crystal & space group & system & theory & remark & result \\
\hline
the reaction Rh(CH2CHCHCH2)(Cp)* → Rh(cyclo[CCHCHCHCH])(CH2CHCHCH2)* + H* on Rh(211) & - & - & rev-vdW-DF2 & this method missed its lab check & intrinsic activation energy of the surface step, from the adsorbed reactant 0.51 eV; TS energy vs. gas-phase reactant -3.33 eV \\
V_O filled by one H in amorphous In-Zn-O, In:Zn = 1:1 & - & E$_{F}$ at the CBM, chemical potentials referenced to ½O$_{2}$ and ½H$_{2}$ & HSE06 (relaxed in HSE06) & a learned potential made the glass; not checked against measurements & σ of the defect formation energy E^f over all sampled sites for q = +1 0.27 eV \\
hydroxylated monoclinic HfO2(-111), with 2.3 terminal OH and 2.3 bridging OH per nm² & - & surface Hf atom (bonded to 6 O; 1.9 Å below the surface's top heavy atom; one of 6 alike) & HSE06 ΔSCF on r2SCAN+rVV10 geometries & its lab check passed, but had no case like this; less sure for a transition metal in a compound & Hf 4f7/2 BE shift from the substrate signal 0.21 eV \\
reaction CH4* → CH3* + H* on Al-terminated θ-CuAl2(001) precovered with 8.2 CH3 per nm² & - & A = 1.46 nm² & RPBE//rev-vdW-DF2 & not checked against measurements; the surface itself rearranges; the layer rearranges into a higher form than its reference, and a lower one may exist & reaction energy relative to isolated adsorbed species, without coadsorbate interactions 1.92 eV \\
Pca2_1 Hf$_{0.5}$Zr$_{0.5}$O$_{2}$ (001) slab in vacuum (8 cation layers) & - & slab with 2 H$_{2}$O taken up per side in a 26 Å² cell, c as the polar axis, Hf planes alternating with Zr planes, positive/negative faces defined as cut & r2SCAN+rVV10 & this method missed its lab check; the film left that phase as it relaxed, and what it became depends on the search; rough, as the bare film leaves this phase & average adsorption energy E$_{ads}$ per H$_{2}$O molecule, referenced to the clean slab (negative if favourable) -1.765 eV \\
reaction RuH2(PF3)4(g) + 18 AlH3(N(CH3)3)(g) → RuAl6(s) + 12 AlH2F(g) + 18 N(CH3)3(g) + 10 H2(g) + 4 PH3(g) & - & - & optB88-vdW//rev-vdW-DF2 & this method missed its lab check, putting depositions too far uphill & E$_{elec}$(products) − E$_{elec}$(reactants) 1.94 eV; free energy change of the reaction at 200 °C, 1 bar of each gas -16.86 eV; free energy change of the reaction at 300 °C, 1 bar of each gas -20.41 eV; free energy change of the reaction at 400 °C, 1 bar of each gas -23.97 eV \\
unsupported 6-cation-layer slab model of the (11$\bar{2}$0) surface of α-Al$_{2}$O$_{3}$ (corundum, R$\bar{3}$c) & - & indexed in a 4.8 × 4.8 × 13.0 Å basis, double-sided H$_{2}$O adsorption, 5 per side per 36 Å² cell & r2SCAN+rVV10 & not checked against measurements; some molecules are loosely bound and turn easily; sensitive to the arrangement of H; the k-mesh can miss a band edge & two-surface average ionization energy (IE) 7.10 eV; mean of the top- and bottom-surface EAs 1.05 eV; calculated band-gap energy (counting any surface states) 6.05 eV \\
gaseous triethoxyborane (B(OEt)3) & - & C atom (bonded to 2 H, O and C; one of 3 alike), isolated-molecule calculation & HSE06 ΔSCF on r2SCAN+rVV10 geometries & - & binding energy E$_{b}$ of the carbon 1s level with respect to the vacuum level on a scale anchored to one measured peak 292.05 eV; shift in C 1s core ionisation energy relative to carbon attached to 4 H in CH$_{4}$ gas 1.21 eV \\
initially bare amorphous InGaZnO4, after adsorbing 12.0 HF per nm² & - & 1.16 nm² cell & HSE06//r2SCAN+rVV10 & a rebuilt layer, which a real surface needn't reach; one patch of a glass that a learned potential made & modification-induced vacuum level shift, measured against the potential deep inside the slab 1.01 eV \\
gaseous GaCl2(NMe3) & - & name: dichloro(trimethylamine)gallium & ωB97M-V without VV10//ωB97X-D3(BJ) & - & permanent dipole moment (PDM) 6.39 D \\
methylated amorphous SiO2 (a model of SiOCH), with 2.8 Si-CH3 and 1.4 OH per nm² & - & reaction O-H* + Ta(NMe2)5 → O-Ta(NMe2)4* + HNMe2 (Ta(NMe2)5 = pentakis(dimethylamido)tantalum) at a full inhibitor layer of acetic acid (bound by AcOH + OH* → C2H3O2* + H2O; 0.7 per nm²), 1.45 nm² cell & r2SCAN+rVV10 & one patch of a glass that a learned potential made; the slab may have a lower form & d$_{TS}$(H–N), reacting atoms 1.35 Å; d$_{TS}$(Ta–O), reacting atoms 3.37 Å; d$_{TS}$(O–H), reacting atoms 1.17 Å; d$_{TS}$(Ta–N), reacting atoms 2.20 Å \\
rutile tin dioxide & P4$_{2}$/mnm, no. 136 & potassium-on-tin substitution (KSn) & r2SCAN with HSE06 band edges & a further charge may be stable & maximum stable charge state -1 e; minimum stable charge state -3 e \\
HCOOH* → CHOH* + O* on Mo(110) already carrying 5.3 × 10¹⁴ Cl adatoms/cm² & - & A = 1.12 nm² & r2SCAN+rVV10//rev-vdW-DF2 & the same calculation in rev-vdW-DF2 missed its lab check on clean surfaces' barriers; the layer rearranges into a higher form than its reference, and a lower one may exist; the barrier may be too high, as the path starts above the reactants' lowest state & intrinsic activation energy of the surface step, from the adsorbed reactant 0.40 eV \\
gaseous Ti(MeCp)I2 & - & name: diiodo(methylcyclopentadienyl)titanium & ωB97M-V//ωB97X-D3(BJ) & not checked against measurements & EA (adiabatic) 2.03 eV \\
gaseous Ta(NEt)F3 & - & name: (ethylimido)trifluorotantalum & ωB97M-V//ωB97X-D3(BJ) & - & N 2p character of the orbital vacated on vertical ionization 55 %; Ta 5d character of the orbital vacated on vertical ionization 18 %; H 1s character of the orbital vacated on vertical ionization 12 %; F 2p character of the orbital vacated on vertical ionization 7 %; C 2p character of the orbital vacated on vertical ionization 6 %; rms radius of the hole orbital for vertical ionization 1.6 Å \\
diamond (carbon) & - & platinum on a lattice site (PtC), q = +2 & DFT (r2SCAN) & - & on-site IFC of Pt (isotropic) 48.4 eV/Å² \\
the reaction CCCCC* → CCC* + C2* on Al-terminated γ-TiAl(110) & - & - & rev-vdW-DF2 & the saddle has no imaginary mode on a rigid slab; the barrier may be too low, as DFT didn't follow the whole path & C–C distance at the transition state (breaking bond) 2.56 Å; net atomic Bader charges summed over the adsorbate in the transition state -5.87 e; ZPE(TS) − ZPE(reactant state) -0.05 eV \\
I2 on Si-terminated tetragonal WSi$_{2}$(112) & - & - & detailed balance with unit sticking on optB88-vdW//rev-vdW-DF2 & the same calculation in rev-vdW-DF2 missed its lab check on binding energies; some starts fell apart, so it may be short-lived & log10 of the thermal desorption rate constant k$_{des}$ in s⁻¹ at 200 °C 2.5; log10 of the thermal desorption rate constant k$_{des}$ in s⁻¹ at 300 °C 4.7; log10 of the thermal desorption rate constant k$_{des}$ in s⁻¹ at 400 °C 6.2 \\
SrTiO$_{3}$ (perovskite, 8 f.u. cell, 7 Ca in place of Sr) & - & single quasirandom supercell, fully relaxed at zero pressure, Pm phase, pseudocubic lattice parameters a ≤ b ≤ c & DFT (LDA) & not checked against measurements & a-axis length 3.771 Å; unit-cell edge length b 3.783 Å; cell length c 3.785 Å; V per formula unit 53.99 Å³; average cation–anion–cation bond angle between linked octahedra 154.6 degrees; maximum deviation from 90° of the angles between lattice vectors 0.9 degrees \\
aqueous-phase attack of H2O on the oxide of SiGe (modeled by the Si(OH)$_{3}$-OGe(OH)$_{3}$ cluster) with rupture of the Si–O bond & - & associative mechanism, in pure water, 3 extra water molecules treated explicitly & ωB97M-V/SMD//B3LYP-D4 & this method missed its lab check & activation free energy at 25 °C (largest rise from the reactants or any earlier minimum) 79.6 kJ/mol; log10 of the Eyring rate constant per bond (s⁻¹) in pure water at 25 °C -1.2 \\
Ge(111) whose top-layer Ge atoms each carry one Cl & - & etch step Cl2(g) → Cl (near the surface, with no covalent bond to it) + Cl (on its neighbour Ge), with the surface's Ge-Ge parted (the first reaction of Cl2 near the Ge-Ge back bond of (*Ge)3GeCl), cell area 1.25 nm² & RPBE//r2SCAN+rVV10 & r2SCAN+rVV10 missed its lab check on barriers; another bond may react more easily; its electronic state is in doubt & E$_{a}$ from the adsorbed state 1.97 eV; E$_{TS}$ relative to the separated reactants 2.06 eV; activation energy of the reverse reaction 0.25 eV; overall barrier (largest rise from any state to a later one) 2.06 eV \\
AlN (aluminum nitride) & - & nitrogen vacancy (VN), charge -2, spin 1/2, about Cs symmetry, nucleus: Al with 3 N at 1.93 to 1.96 Å, 2.74 Å from the atom with the most spin & PBEsol on HSE06 geometries & - & ²⁷Al quadrupolar coupling constant -7.93 MHz; net spin within the atom's Voronoi cell 0.062 electrons \\
OH/NH-terminated β-Si$_{3}$N$_{4}$(0001) (6.0 OH/nm², 6.0 NH/nm²) & - & etch step (*N)2(*NH)Si(OH) + HF(g) → (*N)(*NH)SiF(OH) + *NH (HF breaking the Si-N back bond (to *N)), in-plane cell area of 1.50 nm² & r2SCAN+rVV10 & the surface is metastable, as it has a lower form & ZPE(TS) − ZPE(adsorbed reactant) -0.01 eV; ZPE correction to the transition-state energy relative to the separated reactants 0.07 eV; zero-point energy correction to the adsorption energy prior to reaction 0.08 eV; zero-point term in the energy of reaction, referenced to the separated reactants 0.11 eV \\
the gas-phase reaction Ni(EtCp)2 → NiH(EtCp) + cyclo[C(CHCH3)CHCHCHCH] & - & - & transition-state theory on r2SCAN-D4//ωB97M-V with Lindemann falloff & the same calculation in ωB97M-V missed its lab check on main-group rates; the saddle lies below the separated products; a bond opens before this saddle, over an unknown barrier & log k upper limit (base 10, k in s⁻¹) at 300 °C and 100 Pa N$_{2}$ -4.6 \\
amorphous In-Ga oxide (In:Ga = 1:1) & - & In atom (neighbours O at 2.07, 2.08, 2.13, 2.17 and 2.31 Å; nearest metal Ga at 3.01 Å; 2.65 Å from the defect) at interstitial H (charge 0; as a hydroxyl; nearest metals Ga at 2.4 Å, Ga at 2.6 Å, In at 2.7 Å, In at 2.8 Å and Ga at 2.8 Å) & HSE06 on r2SCAN geometries & a learned potential made the glass; this form is never the stable one in HSE06 & spin-up minus spin-down s-electron count in the atomic PAW sphere 0.016 electrons; p contribution to the atom's net spin in its projector augmented-wave (PAW) sphere 0.017 electrons; atomic d spin population ρ$_{d}$ within the PAW radius 0.011 electrons \\
complexation equilibrium [Zn(H$_{2}$O)$_{6}$]²⁺ + C$_{2}$H$_{4}$NO$_{2}$⁻ ⇌ [Zn(C$_{2}$H$_{4}$NO$_{2}$)(H$_{2}$O)$_{4}$]⁺ + 2 H$_{2}$O in water & - & ligand, in any protonation state: acetohydroxamate & DLPNO-CCSD(T)/CBS//B3LYP-D4 plus ωB97M-V/SMD solvation with no outer waters & the same calculation in ωB97M-V/SMD missed its lab check; the method's mean absolute error on like measurements is 9.5 log units & log10 of the stability constant at 25 °C 17.3 \\
Al/Ni-terminated NiAl(110) with one Ni atom 4.2 Å below the surface replaced by Ag & - & - & rev-vdW-DF2 & - & height h of Ag above the top atoms of the bare surface -4.11 Å; off-site displacement of Ag 0.05 Å; d$_{min}$(Ag–Al) 2.58 Å; d$_{min}$(Ag–Ni) 2.85 Å; Bader charge on Ag -1.51 e; largest atomic displacement in the host lattice 0.17 Å \\
the transition state of the gas-phase silylation WOF4 + Si2H6 → WO(SiH3)F3 + SiH3F & - & singlet path & ωB97X-D3(BJ) & - & forming Si–F bond length 3.11 Å; BO_Mayer(Si–F) of the forming bond 0.03 \\
one H2 molecule on free-standing monolayer h-BN with a ten-atom hole (two fused rings) whose 8 rim atoms each carry one H & - & the relaxed defect's two sides differ, and one is called the upper & RPBE-D3(0) on r2SCAN+rVV10 geometries & r2SCAN+rVV10 missed its lab check on the few such cases measured; partly strain, at r2SCAN+rVV10's lattice constant; only a gas that has settled in a well meets a barrier & energy at the translocation transition state relative to the isolated gas species and membrane -0.062 eV \\
monoclinic gallium oxide & - & fluorine–vacancy complex (FO–VGa), charge -1, spin 1/2, on the Ga site with 4 O at a mean 1.84 Å and the O site with 3 Ga at a mean 1.91 Å, about Cs symmetry, nucleus: Ga with 6 O at 1.91 to 2.09 Å, 1.97 Å from the atom with the most spin, mean of 2 alike & PBEsol on HSE06 geometries & - & nuclear quadrupole coupling constant (NQCC) of gallium-69 10.9 MHz; net spin within the atom's Voronoi cell -0.006 electrons \\
Ir(MeCp)(cod) adsorbed on Ir(111) precovered with 5.6 NH per nm² & - & 1.61 nm² cell, cod: 1,5-cyclooctadiene & rev-vdW-DF2 & the layer has a lower arrangement that the search missed; the search may have missed a lower arrangement of the layer & maximum Ir-C bond length within the adsorbate 2.30 Å; longest C-C bond length in the adsorbate 1.54 Å \\
a-In–Ga–Zn–O with cation ratio In:Ga:Zn = 4:1:1 & - & O atom (bonded to 1 In, 1 Ga and 1 Zn; 3.29 Å from the defect) at an O vacancy holding one H (charge -1; as H on metal; the missing O was bonded to 2 In, 1 Ga and 1 Zn; nearest metals Zn at 1.8 Å, In at 1.8 Å, Zn at 2.5 Å, In at 2.7 Å and In at 3.5 Å) & HSE06 on r2SCAN geometries & such values missed their lab check; a learned potential made the glass; it may ionize in a larger cell; metals trap two of the electrons, and in HSE06 such forms are almost never as stable as charge +1 & oxygen-17 quadrupolar coupling C_Q 6.03 MHz \\